Calculated properties

Task: estimate the r2SCAN+rVV10 result for the (110) facet of chalcopyrite CuBS₂.
Answer: valence band maximum below the vacuum level 5.57 eV